VHfTaC3 in I4mm, (100) surface, 7.8 Å film; DFT (PBEsol); vacuum work function 3.88 eV
Ba₂Ag₃Se₂S₂ in I4/mmm, No. 139, (100) face, 9.5 Å slab; HSE06 hybrid DFT; vacuum work function 5.19 eV
Y₅RuIr₄ intermetallic in P4/mmm, No. 123, (110) face, 7.2 Å slab; HSE06 hybrid DFT; vacuum work function 3.85 eV
NbCoAl intermetallic in Pnma, No. 62, (010) face, 5.8 Å slab; r2SCAN meta-GGA; vacuum work function 4.62 eV
Rh₅Pt intermetallic in P4/mmm, No. 123, (110) face, 5.7 Å slab; DFT (PBEsol); vacuum work function 5.17 eV
B19 TiAu in Pmma, (100) surface, 4.6 Å film; PBEsol+SOC; vacuum work function 4.44 eV
LaAu2In in P63/mmc, (11-20) surface, 12.0 Å film; r2SCAN meta-GGA; vacuum work function 3.70 eV
hafnium telluride (HfTe₂) in R3̄m, No. 166, two-dimensional crystal, 2 layers thick; r²SCAN+D3(BJ); vacuum work function 4.81 eV
MgPtIn, (110) film, about 11 Å thick; WC; vacuum work function 4.09 eV
VWRu intermetallic, slab cut parallel to the (100) plane, around 8 Å in thickness; DFT-LDA; vacuum work function 3.77 eV
CoAg intermetallic in P3m1, No. 156, (112̄0) face, 4.0 Å slab; r2SCAN meta-GGA; vacuum work function 4.22 eV
Ta₂BSe₂ in R3̄m, No. 166, two-dimensional crystal, layer count 1; rVV10; vacuum work function 5.29 eV